Calculated properties

Q: What does vdW-DF-cx give for the (100) surface of CaScPt2Al (I-4m2) (12.5 Å film)?
A: The workfunction is 3.54 eV.